Simulation summary

MgCdS2 (P-4m2); r2SCAN meta-GGA; r2SCAN-BTE κ$_{l}$ ∥ a at 300 K: 13.06 W/(m K); κ$_{ph}$(300 K) parallel to b from the Peierls–Boltzmann equation at the r²SCAN level: 13.06 W/(m K); lattice thermal conductivity along the c axis at 300 K (BTE, r2SCAN): 9.69 W/(m K); Λ at κ$_{cum}$/κ$_{L}$ = 0.5 (r2SCAN phonon BTE, 300 K): 96.4 nm; r2SCAN-BTE orientationally averaged lattice thermal conductivity at 300 K in the isotopically pure limit: 12.29 W/(m K); τ$_{4ph}$⁻¹/τ$_{tot}$⁻¹ for heat-carrying modes (r2SCAN-BTE, T = 300 K): 14.3 %
ordered CdSnAs$_{1.5}$P$_{0.5}$ (C2); HSEsol; theoretical lowest direct bandgap: 0.50 eV; ρ: 5.57 g/cm3; energy relative to competing phases: 2 meV per atom